Li4OBr2 (I4/mmm), under biaxial strain of -1% in the (110) plane by r²SCAN-L -> mean electron effective mass 0.46 electron masses
ZnCd6MgS8 (P-42m), at 1 gigapascals by TM -> mean electron effective mass 0.17 electron masses